Calculations on MeOH adsorbed on Ir(111), with a quarter layer of O in fcc hollows (2×2) (adsorbed without dissociation, 0.98/nm²) with r²SCAN+rVV10 yield a d_min(O_ads-Ir_surf) of 2.20 angstrom, a shortest H···O hydrogen-bond distance in O-H···O, adsorbate as donor of 2.15 angstrom, a largest change in d(C–O) from the free to the adsorbed molecule of 0.026 angstrom, a largest change in d(O–H) from the free to the adsorbed molecule of 0.011 angstrom and a largest change in d(C–H) from the free to the adsorbed molecule of -0.009 angstrom.
With PBE0-D3(BJ)//ωB97X-D3(BJ), we obtain for gaseous HfBr3⁻ (singlet, anion of: hafnium tribromide) an electronic energy of the triplet state with respect to the singlet state of 0.19 eV.